Simulation summary

According to GLLB-SC, BaPbS2 in Pm has a hole mass (harmonic mean over directions) of 0.502 m_e.